r²SCAN predicts that Au3Ni3Te8 (R-3m, no. 166) has a density of states within about 0.4 eV of the Fermi level of 0.611 states/eV per atom.
optPBE-vdW gives the (10-10) surface of Ti2TaZn6 (P6/mmm) (18.9 Å film) (remark: doubtful: it includes the strain energy of another functional's geometry) a surface energy of 1.55 J/m2.
GW (G0W0 from r2SCAN) gives CaN6 (Fddd, no. 70) a calculated widest gap near the Fermi level of 6.576 eV and a calculated gap between filled and empty levels of 6.576 eV.
SevenNet-l3i5 (machine-learned potential) gives the point defect Nb_Zr in ordered Hf0.5Zr0.5Al2 (F-43m, no. 216) (1/4 substitution) a substitution energy of 0.67 eV.
r²SCAN gives the (0001) surface of CuZnAs (P-3m1) (14.4 Å film) a surface energy of 0.55 J/m2.
r2SCAN+rVV10 predicts that the point defect Pb_Bi in BiKO2 (C2/c, no. 15) (1/8 substitution) has a substitution energy of 1.28 eV.
WC predicts that the point defect Mg_Sc^{0} in ScY2MgC (P4/mmm, no. 123) (relative to the pure elements, supercell of 40 atoms) (remark: doubtful: it includes the strain energy of another functional's geometry) has a formation energy of 0.86 eV.
GGA-PBEsol predicts that LiNbO3-type ZnGeO3 has a mean electron effective mass of 0.22 m_e.
r²SCAN predicts that the point defect Ir_Si in B20 NiSi (P2_13, no. 198) (1/16 substitution) has a lattice constant a of 4.484 Å, a mean distance from the doped site to its 7 nearest neighbours of 2.548 Å and a change in volume per atom of 1.280 %.
r2SCAN+rVV10 gives the point defect Sb_Co^{0} (8-fold site) in Co5Nb4Sb5 (I-4, no. 82) (relative to the pure elements, supercell of 28 atoms) (remark: doubtful: it includes the strain energy of another functional's geometry) a formation energy of 6.39 eV.
r²SCAN gives AgAu4 (C2/m, no. 12) a shortest distance between two atoms of 2.898 Å.
HSE predicts that the point defect Cl_S in GaCu2AuS4 (I-42m, no. 121) (1/16 substitution) has a density of states within about 0.4 eV of the Fermi level of 0.418 states/eV per atom.